Relaxed structures from a DFT study of an ordered monolayer of the silanetriol C18H40O3Si (O-H* + R-Si(OH)3 → O-Si(OH)2R* + H2O, R = octadecyl) on Si(111), with one OH on each top Si atom

They can include metastable forms, forms that only their symmetry keeps from distorting, and reference structures, such as a clean host or a free molecule. Many lattices were held, and may come from another functional. Learned potentials proposed many of the starting structures, and made any amorphous part.

A slab (36 C, 84 H, 8 O and 26 Si atoms), relaxed in rev-vdW-DF2 with the first 12 atoms held:
154
Lattice="-3.8437 6.6574 0 -5.7655 -3.3287 0 0 0 54" pbc="T T F"
H -3.844 -2.219 1
H -5.766 1.11 1
H -1.922 1.11 1
H -3.844 4.439 1
Si -3.844 -2.219 2.495
Si -5.766 1.11 2.495
Si -1.922 1.11 2.495
Si -3.844 4.438 2.495
Si -3.844 0 3.28
Si 0 0 3.28
Si -5.766 3.329 3.28
Si -1.922 3.329 3.28
Si -5.768 -3.289 5.633
Si -7.688 0.006 5.647
Si -3.857 -0.016 5.644
Si -5.748 3.306 5.625
Si -7.696 2.244 6.404
Si -3.826 2.198 6.443
Si -5.749 5.533 6.359
Si -5.784 -1.085 6.519
Si -5.7 5.487 8.685
Si -3.8 2.151 8.81
Si -7.709 2.283 8.752
Si -5.798 -1.055 8.932
Si -3.799 -2.147 9.541
Si -3.785 4.381 9.522
Si -1.906 0.968 9.609
Si -5.815 1.235 9.622
O -2.057 0.574 11.23
O -5.982 1.579 11.246
O -3.72 4.291 11.197
O -7.495 4.543 11.232
H -3.862 -1.241 11.681
H -3.585 5.157 11.71
H -8.597 3.755 11.979
H -3.886 3.083 12.199
O -9.333 3.227 12.437
Si -1.289 0.377 12.679
Si -5.283 1.364 12.725
O -4.759 -0.216 12.76
O -3.954 2.333 12.875
H -5.553 -0.759 13.045
H -2.192 2.267 13.338
O -1.276 1.881 13.381
H -5.555 4.775 13.488
C -1.889 -0.874 13.905
H -2.966 -0.798 14.109
H -7.374 1.072 14.058
C -6.45 1.671 14.149
H -6.772 2.727 14.083
H -3.908 6.431 14.965
H -5.157 -0.643 15.148
H -4.211 3.957 15.198
C -4.893 5.984 15.197
C -5.755 1.424 15.511
H -4.754 1.89 15.488
H -1.558 0.053 15.858
C -4.644 4.669 15.927
C -5.586 -0.032 15.959
H -6.573 -0.48 16.184
H -5.61 4.231 16.244
H -6.308 1.966 16.302
H -4.04 -2.176 16.811
H -8.522 1.919 16.806
H -3.688 0.327 16.914
H -3.002 2.74 16.917
C -3.702 4.768 17.125
C -4.661 -0.135 17.172
C -4.412 -1.562 17.657
C -3.401 3.392 17.719
H -4.132 5.43 17.902
H -5.368 -2.026 17.967
H -5.063 0.47 18.009
H -4.347 2.918 18.043
H -2.457 -1.163 18.484
H -6.618 2.992 18.51
H -7.229 0.531 18.563
H -1.775 1.351 18.58
C -3.411 -1.62 18.81
C -2.415 3.393 18.883
C -6.987 3.63 19.337
C -2.141 1.986 19.412
H -3.775 -0.983 19.642
H -3.094 1.525 19.738
H -7.938 3.171 19.668
H -2.802 4.029 19.704
H -5.949 -0.933 20.234
H -0.518 -0.107 20.239
H -5.342 1.554 20.197
H -5.029 4.059 20.156
C -5.981 3.6 20.488
C -1.137 1.94 20.56
C -5.71 2.196 21.023
C -0.878 0.526 21.075
H -6.348 4.242 21.313
H -1.833 0.072 21.402
H -6.662 1.738 21.353
H -1.501 2.573 21.394
H -3.752 2.616 21.845
H -4.68 -2.406 21.892
H -4.082 0.112 21.872
H -3.102 5.08 21.914
C -5.636 -2.855 22.221
C -4.705 2.161 22.173
C -4.443 0.752 22.702
C -3.462 5.72 22.744
H -5.398 0.3 23.031
H -5.071 2.801 23.001
H -5.994 -2.215 23.053
H -4.42 5.272 23.071
H -2.832 -1.349 23.549
H -2.48 1.151 23.522
H -7.62 0.288 23.599
H -7.266 2.787 23.566
C -3.438 0.706 23.851
C -8.225 2.343 23.895
C -3.191 -0.707 24.378
C -7.978 0.933 24.426
H -4.151 -1.15 24.703
H -3.797 1.348 24.679
H -8.584 2.988 24.721
H -3.173 3.819 24.753
H -1.227 -0.327 25.205
H -6.015 1.32 25.249
H -5.443 3.836 25.235
H -6.382 -1.175 25.287
C -2.191 -0.762 25.531
C -6.977 0.883 25.578
C -6.742 -0.528 26.111
C -5.804 4.481 26.061
H -2.546 -0.116 26.358
H -7.333 1.532 26.403
H -1.943 2.365 26.429
H -6.772 4.046 26.376
H -4.26 2.343 26.94
H -3.84 4.826 26.908
H -5.218 -2.669 26.989
H -4.774 -0.187 26.952
C -4.816 4.411 27.225
C -5.751 -0.596 27.273
C -5.557 -2.013 27.813
C -4.615 2.994 27.761
H -5.167 5.066 28.046
H -6.098 0.063 28.094
H -0.77 0.914 28.134
H -5.593 2.581 28.07
H -3.577 -1.696 28.672
H -2.652 3.337 28.65
C -3.636 2.927 28.932
C -4.564 -2.087 28.971
H -3.481 1.891 29.275
H -8.267 3.535 29.321
H -4.912 -1.487 29.829
H -4.006 3.513 29.79

A slab (36 C, 84 H, 8 O and 26 Si atoms), relaxed in rev-vdW-DF2 with the first 12 atoms held:
154
Lattice="-3.8437 6.6574 0 -5.7655 -3.3287 0 0 0 54" pbc="T T F"
H -3.844 -2.219 1
H -5.766 1.11 1
H -1.922 1.11 1
H -3.844 4.439 1
Si -3.844 -2.219 2.495
Si -5.766 1.11 2.495
Si -1.922 1.11 2.495
Si -3.844 4.438 2.495
Si -3.844 0 3.28
Si 0 0 3.28
Si -5.766 3.329 3.28
Si -1.922 3.329 3.28
Si -3.837 0.003 5.643
Si -0.012 -0.001 5.636
Si -5.773 3.336 5.638
Si -1.926 3.333 5.628
Si -5.767 -1.104 6.408
Si -7.696 2.222 6.418
Si -3.846 2.232 6.428
Si -5.766 5.545 6.468
Si -5.759 -1.1 8.758
Si -7.692 2.227 8.772
Si -3.827 2.246 8.789
Si -5.764 5.532 8.85
Si -5.751 1.13 9.514
Si -1.906 1.116 9.548
Si -3.873 -2.228 9.589
Si -3.816 4.453 9.64
O -4.033 -2.305 11.23
O -1.903 1.06 11.23
O -5.691 1.183 11.203
O -3.741 4.475 11.303
H -6.494 0.856 11.697
H -1.85 1.909 11.751
H -2.102 -0.277 12.178
H -4.745 1.992 12.283
O -7.668 0.016 12.66
Si -3.531 -2.006 12.776
O -2.188 -1.072 12.772
Si -3.515 3.886 12.817
H -5.185 -0.336 12.975
O -4.438 2.541 13.067
H -7.195 -0.147 13.502
H -6.023 2.979 13.453
O -6.975 3.256 13.534
C -4.942 -1.176 13.649
H -5.82 -1.851 13.658
H -3.828 6.013 13.809
C -3.601 5.038 14.269
H -8.339 1.824 14.647
H -6.031 1.022 14.81
H -3.749 0.002 15.024
C -4.662 -0.622 15.051
H -5.547 4.478 15.148
H -1.318 0.233 15.474
C -4.554 4.836 15.462
H -6.742 -0.403 15.623
C -5.829 0.229 15.556
H -4.461 -1.448 15.758
H -4.144 4.069 16.149
C -0.856 -0.478 16.189
H -9.455 3.251 16.401
H -6.919 2.573 16.513
H -4.671 1.508 16.85
C -5.601 0.908 16.904
H -2.325 1.578 17.225
H -2.669 -0.906 17.308
C -6.764 1.815 17.306
H -7.697 1.217 17.35
C -1.671 -0.462 17.482
H -5.434 0.142 17.686
C -1.828 0.968 18.007
H -0.822 1.414 18.139
H -5.022 5.564 18.248
H -7.917 4.151 18.251
C -6.553 2.519 18.643
H -5.63 3.13 18.593
H -3.281 3.132 18.935
H -8.644 2.791 19.12
C -7.726 3.407 19.051
H -3.609 0.649 19.199
C -2.61 1.111 19.312
H -6.377 1.763 19.435
C -2.771 2.57 19.744
H -1.77 3.033 19.849
H -5.054 -0.912 19.993
H -2.098 0.543 20.114
H -6.592 4.76 20.298
C -7.503 4.136 20.373
H -4.238 4.764 20.655
C -4.839 -1.647 20.794
H -5.746 -2.275 20.883
H -4.547 2.284 20.947
C -3.549 2.751 21.048
H -7.299 3.392 21.17
C -3.716 4.213 21.463
H -2.718 4.685 21.556
H -6.002 0.7 21.724
H -3.035 2.197 21.859
H -3.694 -0.28 22.017
C -4.604 -0.905 22.107
H -1.341 -0.257 22.385
C -5.78 -0.028 22.531
H -6.686 -0.655 22.633
H -5.481 3.918 22.679
C -4.485 4.391 22.773
H -4.39 -1.641 22.908
C -4.658 5.851 23.191
H -3.662 6.327 23.285
H -6.935 2.33 23.447
H -3.961 3.84 23.579
H -4.626 1.351 23.734
C -5.536 0.727 23.836
H -2.292 1.372 24.118
C -6.71 1.608 24.257
H -2.577 -1.111 24.407
H -7.616 0.982 24.366
C -1.583 -0.635 24.501
H -5.318 -0.001 24.643
C -1.758 0.824 24.92
H -0.763 1.302 25.005
H -7.881 3.962 25.178
H -4.9 5.472 25.307
H -5.565 3.006 25.448
C -6.465 2.371 25.558
H -3.236 3.001 25.872
C -7.651 3.236 25.983
H -8.549 2.597 26.081
H -3.514 0.53 26.151
C -2.515 0.997 26.237
H -6.232 1.65 26.367
H -7.44 -0.393 26.701
C -2.673 2.458 26.657
H -5.052 -1.126 26.944
H -1.987 0.442 27.037
H -6.548 4.66 27.185
C -7.422 3.99 27.292
H -4.15 4.615 27.589
C -4.792 -1.852 27.739
H -5.664 -2.526 27.832
H -4.365 2.141 27.972
C -3.378 2.642 28
H -7.156 3.268 28.089
H -8.344 1.28 28.397
C -3.566 4.111 28.382
H -2.797 2.129 28.792
H -3.715 -0.423 28.988
C -4.571 -1.113 29.058
H -5.455 -0.522 29.345
H -5.26 3.839 29.73
C -4.261 4.304 29.729
H -4.361 -1.822 29.876
H -4.389 5.371 29.97
H -3.678 3.844 30.544

A slab (36 C, 84 H, 8 O and 26 Si atoms), relaxed in rev-vdW-DF2 with the first 12 atoms held:
154
Lattice="-3.8437 6.6574 0 -5.7655 -3.3287 0 0 0 54" pbc="T T F"
H -3.844 -2.219 1
H -5.766 1.11 1
H -1.922 1.11 1
H -3.844 4.439 1
Si -3.844 -2.219 2.495
Si -5.766 1.11 2.495
Si -1.922 1.11 2.495
Si -3.844 4.438 2.495
Si -3.844 0 3.28
Si 0 0 3.28
Si -5.766 3.329 3.28
Si -1.922 3.329 3.28
Si -3.862 0.024 5.647
Si -1.911 3.299 5.632
Si -5.751 3.353 5.641
Si -3.846 6.638 5.626
Si -5.756 -1.148 6.436
Si -1.945 -1.075 6.449
Si -7.665 2.203 6.36
Si -3.839 2.244 6.484
Si -7.63 2.177 8.687
Si -5.728 -1.2 8.802
Si -1.98 -1.02 8.822
Si -3.851 2.318 8.873
Si -5.723 1.032 9.481
Si -3.85 4.614 9.531
Si -7.631 4.331 9.584
Si -1.946 1.195 9.697
O -3.709 5.075 11.145
O -5.677 0.873 11.158
O -7.558 4.052 11.217
O -1.966 1.247 11.404
H -6.56 0.703 11.705
H -4.519 4.959 11.738
H -4.817 1.924 11.857
H -2.612 4.423 12.004
H -4.926 -0.297 12.24
O -4.181 2.633 12.172
H -1.945 -0.349 12.326
O -7.708 0.464 12.465
Si -2.64 2.279 12.563
Si -3.466 -1.986 12.727
O -5.796 5.383 12.681
O -4.612 -0.838 13.006
H -8.265 2.748 13.847
H -5.854 1.989 13.863
H -0.782 0.304 14.113
C -7.452 3.446 14.122
H -3.373 0.824 14.26
C -2.553 1.566 14.263
C -6.252 2.644 14.651
C -1.301 0.92 14.864
H -2.918 2.384 14.917
H -5.428 3.331 14.923
H -7.871 4.054 14.949
H -6.343 -1.635 15.174
H -5.117 0.27 15.581
H -7.481 1.126 15.567
H -2.524 -0.628 15.724
H -4.016 5.185 15.747
C -6.636 1.78 15.859
C -1.69 0.027 16.044
C -5.499 0.911 16.399
C -4.409 5.806 16.576
H -4.651 1.554 16.705
H -7.024 2.428 16.67
H -2.102 0.651 16.863
H -9.328 3.103 16.915
H -4.426 -1.509 17.27
H -6.782 -0.596 17.276
H -3.384 3.355 17.417
H -5.722 4.285 17.372
C -5.919 0.028 17.578
C -4.866 4.9 17.715
C -4.804 -0.88 18.101
C -3.766 3.986 18.244
H -3.943 -0.262 18.421
H -6.288 0.665 18.405
H -5.259 5.521 18.545
H -2.905 4.598 18.574
H -6.105 -2.396 18.936
H -7.599 3.333 18.955
H -2.739 1.551 19.099
H -5.085 2.48 19.062
C -5.244 -1.78 19.257
C -4.225 3.093 19.393
C -7.98 3.963 19.784
C -3.123 2.182 19.925
H -5.622 -1.151 20.088
H -7.12 4.577 20.112
H -4.609 3.726 20.219
H -2.263 2.797 20.253
H -6.942 1.518 20.645
H -3.525 5.777 20.609
H -4.437 0.673 20.747
H -2.088 -0.252 20.781
C -8.431 3.064 20.937
C -3.578 1.288 21.076
C -7.327 2.15 21.471
C -2.473 0.379 21.607
H -6.468 2.764 21.801
H -8.814 3.693 21.764
H -1.614 0.995 21.935
H -3.962 1.919 21.902
H -6.294 -0.293 22.335
H -2.876 3.967 22.293
H -3.786 -1.132 22.427
H -5.282 4.6 22.471
C -7.782 1.253 22.622
C -2.928 -0.515 22.758
C -6.68 0.34 23.159
C -5.669 5.233 23.295
H -8.167 1.884 23.448
H -5.821 0.954 23.491
H -3.316 0.116 23.582
H -4.81 5.849 23.624
H -5.653 -2.102 24.034
H -2.233 2.16 23.98
H -6.988 3.727 24.113
H -4.644 2.792 24.178
C -7.14 -0.554 24.311
C -6.13 4.342 24.446
C -6.042 -1.467 24.855
C -5.034 3.431 24.995
H -7.528 0.079 25.134
H -5.184 -0.852 25.188
H -4.175 4.045 25.328
H -6.521 4.978 25.266
H -1.598 0.357 25.673
H -6.363 1.933 25.809
H -8.874 2.742 25.758
H -4.018 1 25.913
C -0.743 0.975 26.008
C -5.509 2.55 26.149
C -9.257 3.397 26.566
C -4.422 1.642 26.721
H -1.138 1.612 26.823
H -8.396 4.014 26.885
H -5.909 3.193 26.958
H -3.572 2.26 27.067
H -4.815 5.244 27.417
H -5.749 0.136 27.521
H -8.21 0.979 27.515
H -3.371 -0.771 27.669
C -3.958 5.863 27.739
C -4.908 0.762 27.873
C -8.62 1.638 28.298
C -3.809 -0.127 28.45
H -0.5 -0.137 28.54
H -5.323 1.405 28.671
H -7.782 2.238 28.69
H -2.99 0.478 28.871
H -3.223 4.326 29.116
H -4.191 -0.782 29.25

A slab (8 H, 4 O and 24 Si atoms), relaxed in rev-vdW-DF2 with the first 12 atoms held:
36
Lattice="-3.8437 6.6574 0 -5.7655 -3.3287 0 0 0 54" pbc="T T F"
H -3.844 -2.219 1
H -5.766 1.11 1
H -1.922 1.11 1
H -3.844 4.439 1
Si -3.844 -2.219 2.495
Si -5.766 1.11 2.495
Si -1.922 1.11 2.495
Si -3.844 4.438 2.495
Si -3.844 0 3.28
Si 0 0 3.28
Si -5.766 3.329 3.28
Si -1.922 3.329 3.28
Si -3.843 0.003 5.638
Si -0.001 0.001 5.636
Si -5.764 3.331 5.637
Si -1.922 3.328 5.637
Si -5.763 -1.108 6.431
Si -1.921 -1.107 6.434
Si -7.685 2.22 6.424
Si -3.842 2.222 6.438
Si -5.764 -1.143 8.793
Si -7.687 2.185 8.783
Si -3.845 2.189 8.804
Si -5.766 5.517 8.797
Si -5.768 1.071 9.575
Si -1.918 1.074 9.579
Si -7.685 4.395 9.572
Si -3.841 4.407 9.578
O -5.787 0.946 11.259
O -1.905 0.953 11.263
O -7.687 4.252 11.256
O -3.834 4.306 11.262
H -5.818 1.792 11.747
H -1.88 1.802 11.746
H -3.805 5.161 11.735
H -3.818 -1.565 11.753

A slab (36 C, 86 H, 9 O and 32 Si atoms), relaxed in rev-vdW-DF2 with the first 15 atoms held:
163
Lattice="-7.6874 6.6574 0 -5.7655 -3.3287 0 0 0 54" pbc="T T F"
H -3.844 -2.219 1
H -9.609 1.11 1
H -5.766 1.11 1
H -1.922 1.11 1
H -7.688 4.439 1
Si -3.844 -2.219 2.495
Si -9.609 1.11 2.495
Si -5.766 1.11 2.495
Si -1.922 1.11 2.495
Si -7.687 4.438 2.495
Si -7.687 0 3.28
Si -3.844 0 3.28
Si 0 0 3.28
Si -9.609 3.329 3.28
Si -5.766 3.329 3.28
Si -5.77 -3.323 5.64
Si -7.685 -0.008 5.636
Si -3.851 -0.007 5.638
Si -9.61 3.331 5.639
Si -5.763 3.329 5.624
Si -1.924 -1.104 6.437
Si -11.536 2.218 6.42
Si -7.679 2.217 6.405
Si -3.848 2.214 6.414
Si -5.767 -1.111 6.462
Si -5.765 -1.111 8.841
Si -1.921 -1.093 8.805
Si -11.533 2.205 8.779
Si -7.661 2.21 8.752
Si -3.866 2.211 8.766
Si -9.578 1.107 9.504
Si -5.764 1.106 9.624
Si -1.952 1.139 9.593
Si -11.513 4.418 9.569
Si -7.694 4.417 9.552
O -9.462 1.125 11.156
O -7.756 4.379 11.242
O -5.769 1.018 11.289
O -2.06 1.229 11.255
O -11.458 4.304 11.262
H -3.111 -1.774 11.757
H -5.545 1.822 11.828
H -6.927 4.653 11.766
H -11.489 2.909 12.13
H -8.831 5.114 12.122
O -1.891 -1.073 12.63
O -11.54 2.011 12.586
Si -1.886 0.579 12.748
Si -10.114 1.153 12.657
H -5.411 -1.897 12.773
H -7.957 2.059 13.129
O -4.88 2.97 13.058
H -4.214 2.292 13.358
C -6.179 -1.973 13.566
H -3.885 0.163 13.741
O -3.256 0.906 13.652
H -6.456 -0.924 13.798
C -8.838 1.9 13.78
H -9.172 2.914 14.069
H -3.585 -2.03 14.305
H -7.337 6.248 14.591
H -6.341 1.585 14.661
C -5.582 -2.667 14.804
H -8.303 0.036 14.809
C -8.397 1.116 15.029
C -4.246 -2.025 15.194
H -4.421 -0.962 15.458
C -7.05 1.65 15.508
H -6.291 -2.62 15.652
H -7.143 2.735 15.713
H -9.207 4.561 15.671
H -9.161 1.192 15.826
H -4.416 1.401 16.075
H -11.036 2.892 16.117
C -11.177 3.967 16.345
H -6.371 -0.133 16.54
C -9.815 4.622 16.595
C -6.43 0.96 16.717
H -2.274 -0.953 16.782
C -5.035 1.52 16.987
H -7.064 4.565 17.042
H -5.111 2.614 17.146
H -11.785 4.005 17.27
H -2.325 1.338 17.407
H -7.072 1.088 17.61
H -8.902 2.926 17.588
C -9.031 4.013 17.758
H -4.223 -0.202 18.02
C -7.661 4.658 17.97
H -7.789 5.746 18.133
C -4.299 0.894 18.164
C -2.904 1.487 18.342
H -10.669 1.228 18.398
H -2.988 2.585 18.466
H -9.626 4.101 18.689
H -5.929 -1.957 18.757
H -6.772 2.968 18.992
H -4.885 1.035 19.094
C -6.876 4.06 19.14
C -5.492 4.68 19.33
H -2.04 -0.194 19.394
C -2.132 0.902 19.519
H -11.36 2.444 19.476
C -6.511 -1.814 19.689
H -6.607 -0.718 19.814
H -8.499 1.218 19.76
H -3.762 -1.931 20.118
H -7.462 4.18 20.073
H -2.716 1.049 20.45
H -4.62 2.988 20.363
C -4.713 4.082 20.502
C -9.088 1.36 20.688
H -7.566 6.494 20.742
H -9.179 2.456 20.818
C -5.737 -2.396 20.868
C -4.351 -1.785 21.046
H -6.337 1.222 21.136
H -4.445 -0.689 21.171
H -5.297 4.215 21.435
H -9.291 4.741 21.494
H -8.232 -0.325 21.744
H -6.324 -2.251 21.797
C -8.321 0.771 21.872
C -6.93 1.374 22.06
H -11.183 3.192 22.106
H -7.018 2.471 22.18
C -11.273 4.288 22.231
C -9.885 4.895 22.416
H -2.29 -0.665 22.531
H -4.187 1.234 22.497
H -8.911 0.916 22.798
H -7.148 4.787 22.865
H -6.079 -0.302 23.137
H -4.178 -2.222 23.155
C -6.165 0.795 23.251
C -4.773 1.399 23.423
H -4.861 2.498 23.526
H -9.025 3.227 23.496
C -9.122 4.324 23.611
H -2.028 1.26 23.831
C -7.738 4.942 23.79
H -7.837 6.039 23.901
H -6.752 0.957 24.177
H -10.775 1.531 24.192
H -3.907 -0.258 24.519
H -9.716 4.478 24.533
C -3.996 0.842 24.616
H -8.463 -0.773 24.82
C -2.603 1.457 24.757
H -6.86 3.285 24.874
C -6.961 4.383 24.981
C -11.34 1.682 25.131
H -11.451 2.777 25.24
H -4.573 1.019 25.545
H -1.703 -0.155 25.923
H -7.541 4.546 25.91
H -6.584 -1.941 26.019
C -1.824 0.94 25.965
H -4.638 3.365 26.215
C -10.539 1.127 26.307
H -9.539 1.586 26.369
H -2.348 1.18 26.905
H -11.056 1.317 27.263

A slab (36 C, 86 H, 9 O and 32 Si atoms), relaxed in rev-vdW-DF2 with the first 15 atoms held:
163
Lattice="-7.6874 6.6574 0 -5.7655 -3.3287 0 0 0 54" pbc="T T F"
H -3.844 -2.219 1
H -9.609 1.11 1
H -5.766 1.11 1
H -1.922 1.11 1
H -7.688 4.439 1
Si -3.844 -2.219 2.495
Si -9.609 1.11 2.495
Si -5.766 1.11 2.495
Si -1.922 1.11 2.495
Si -7.687 4.438 2.495
Si -7.687 0 3.28
Si -3.844 0 3.28
Si 0 0 3.28
Si -9.609 3.329 3.28
Si -5.766 3.329 3.28
Si -7.675 -0.013 5.645
Si -3.865 -0.014 5.633
Si -9.614 3.335 5.623
Si -5.759 3.335 5.623
Si -5.772 -3.32 5.656
Si -1.942 -1.108 6.423
Si -11.524 2.222 6.424
Si -7.685 2.227 6.379
Si -3.846 2.206 6.398
Si -5.762 -1.113 6.516
Si -3.843 2.173 8.743
Si -7.676 2.253 8.716
Si -1.952 -1.111 8.78
Si -11.481 2.194 8.784
Si -5.763 -1.11 8.925
Si -9.522 1.049 9.486
Si -7.69 4.484 9.494
Si -1.954 1.084 9.614
Si -5.796 1.175 9.595
Si -11.504 4.38 9.648
O -9.328 0.879 11.158
O -5.929 1.453 11.234
O -7.788 4.659 11.16
O -2.09 1.028 11.284
O -11.481 4.276 11.35
H -9.003 1.699 11.635
H -6.934 4.827 11.699
H -7.162 -1.749 11.774
H -10.752 1.167 12.047
H -8.684 3.858 12.025
H -5.109 -1.448 12.058
O -5.909 -0.949 12.369
H -3.387 0.954 12.438
O -11.436 1.772 12.459
O -9.262 3.177 12.528
Si -10.888 3.348 12.621
Si -5.649 0.679 12.678
O -4.095 0.898 13.135
H -8.692 0.356 13.366
H -5.933 -3.169 13.606
H -7.063 2.292 13.831
C -6.799 1.236 14.027
H -3.934 -1.559 14.185
C -11.577 3.995 14.208
C -8.083 0.422 14.282
H -7.827 -0.623 14.532
C -12.964 3.387 14.492
H -5.108 3.774 14.679
H -7.093 5.63 14.663
H -2.211 0.279 14.957
H -6.188 1.254 14.95
H -10.872 3.732 15.019
H -9.073 2.105 15.207
C -8.924 1.027 15.412
H -6.049 -1.54 15.532
C -4.521 3.686 15.612
C -5.985 -2.635 15.682
H -4.377 2.602 15.778
C -1.617 0.115 15.877
H -7.292 3.778 16.029
H -9.229 5.674 16.001
H -4.337 0.274 16.301
H -8.348 0.982 16.358
H -5.379 -2.781 16.598
H -11.195 2.047 16.624
C -5.321 4.283 16.775
H -2.442 1.806 16.944
C -6.707 3.662 16.962
C -2.366 0.708 17.065
H -6.602 2.571 17.114
C -3.76 0.115 17.234
H -3.68 -0.984 17.353
H -9.468 3.78 17.378
H -6.501 0.242 17.661
H -10.508 0.843 17.713
H -1.781 0.548 17.993
H -7.593 5.353 17.988
C -7.495 4.26 18.13
H -4.612 1.797 18.293
C -8.885 3.647 18.311
C -4.526 0.7 18.415
H -8.789 2.553 18.449
C -5.916 0.096 18.592
H -5.828 -1 18.719
H -11.643 3.771 18.731
H -8.657 0.222 19.025
H -6.916 4.133 19.067
H -3.94 0.549 19.344
H -9.761 5.335 19.349
C -9.668 4.24 19.483
H -6.771 1.783 19.642
C -11.059 3.632 19.662
C -6.682 0.687 19.771
H -10.967 2.536 19.795
C -8.07 0.082 19.954
H -6.127 -2.901 20.096
H -7.98 -1.014 20.087
H -5.051 3.537 20.399
H -9.087 4.103 20.418
H -4.241 -1.339 20.707
H -6.093 0.543 20.699
C -11.835 4.223 20.839
C -5.538 -3.042 21.024
H -8.93 1.771 20.998
C -8.836 0.675 21.133
H -7.369 5.849 21.156
C -4.457 3.394 21.324
H -2.529 0.429 21.477
H -4.361 2.298 21.451
H -7.205 3.525 21.797
H -11.249 4.083 21.77
H -6.392 -1.353 22.074
H -8.245 0.538 22.06
C -6.305 -2.448 22.205
C -1.931 0.281 22.399
H -11.075 1.748 22.382
H -1.845 -0.816 22.526
C -5.215 3.981 22.512
C -6.601 3.373 22.714
H -6.508 2.276 22.831
H -4.688 0.446 22.898
H -5.715 -2.592 23.132
H -9.337 3.509 23.199
H -4.615 3.84 23.433
H -2.769 1.969 23.464
C -2.682 0.873 23.592
C -4.071 0.275 23.803
H -7.423 5.053 23.797
H -3.988 -0.824 23.905
C -7.344 3.955 23.915
C -8.739 3.37 24.122
H -6.823 0.404 24.346
H -8.664 2.275 24.269
H -2.079 0.725 24.509
H -11.496 3.519 24.601
H -6.741 3.793 24.831
H -4.878 1.941 24.92
C -4.796 0.843 25.024
H -9.562 5.083 25.148
C -6.183 0.238 25.23
C -9.485 3.991 25.303
H -6.121 -0.852 25.386
C -10.879 3.399 25.507
H -10.824 2.319 25.722
H -4.176 0.668 25.924
H -6.696 0.675 26.101
H -8.885 3.856 26.222
H -11.412 3.882 26.342
